Calculations on ZrTa2C [Cmmm] (-1% biaxial strain in the (001) plane) with DFT-r2SCAN yield a longest C–X distance (X = first-shell neighbor) of 2.393 Å and an out-of-plane strain normal to (001) of 0.487 %.

With r²SCAN+D3(BJ), we obtain for CH5NO2 [Pc] (at 4 GPa) a longest C–X distance (X = first-shell neighbor) of 1.104 Å and a relative volume change of -14.88 %.

With DFT-r2SCAN, we obtain for SiC [I212121] (at 20 GPa) a longest C–X distance (X = first-shell neighbor) of 1.572 Å and a relative volume change of -8.542 %.

Calculations on Ge8SiC [Imm2] with DFT-r2SCAN yield a longest C–X distance (X = first-shell neighbor) of 2.187 Å.

Calculations on GeNb3C3Sn [Pmm2] (+1% biaxial strain in the (001) plane) with r²SCAN+rVV10 yield a longest C–X distance (X = first-shell neighbor) of 2.180 Å and an out-of-plane strain normal to (001) of -1.282 %.